Simulation summary

* gas–solid reaction MoCl5(g) + 9/2 SiH4(g) → MoSi2(s) + 5/2 SiCl2(g) + 9 H2(g), written per MoCl5 molecule: ωB97M(2) with measured sublimation enthalpies and rev-vdW-DF2's formation energy of the solid (remark: the same calculation in ωB97M-V missed its lab check) ΔH_298K for the reaction -2.53 eV
* added Ni atom in a-GeS2, mean over cells' lowest sites: r2SCAN+rVV10 on r2SCAN geometries (remark: not checked against measurements; a learned potential made the glass; the guest binds to a flaw of the glass in some cells) ε(0/-1) − E_v 1.23 eV
* the aqueous oxidation of the Si-Ge bond of Si(GeH3)(SiH3)(OH)-GeH3 (a cluster model of SiGe) by peracetic acid, 3 further explicit waters, etchant at 1 mol/L, multistep oxidation: ωB97M-V/SMD//B3LYP-D4 (remark: this method missed its lab check; the change with temperature is unreliable; ωB97M-V's barriers for Ge and SiGe are far above those from measured etch rates) largest free energy barrier at 80 °C measured from the reactants or any preceding minimum 98.9 kJ mol⁻¹, lg(k/s⁻¹) per bond from Eyring theory at 80 °C and c(etchant) = 1 mol/L -1.8
* amorphous gallium zinc oxide with an atomic Ga:Zn ratio of 1:1, Zn atom (bonded to 5 O; 2.46 Å from the defect) at interstitial H (charge -1; as a hydroxyl; nearest metals Zn at 2.2 Å, Ga at 2.5 Å, Zn at 2.5 Å, Zn at 2.7 Å and Ga at 3.0 Å): r²SCAN (remark: such values missed their lab check; a learned potential made the glass; metals trap two of the electrons) electric quadrupole interaction constant C_Q(⁶⁷Zn) 12.5 MHz, quadrupole asymmetry parameter η 0.40